DFT results

W2Si in I4/mcm by r²SCAN → electron occupation of the 5d subshell per tungsten atom 5.1, centre of gravity of the occupied W 5d states with respect to the Fermi energy -3.17 eV, electron occupation of the 3p subshell per silicon atom 2.8, centre of gravity of the occupied Si 3p states with respect to the Fermi energy -5.45 eV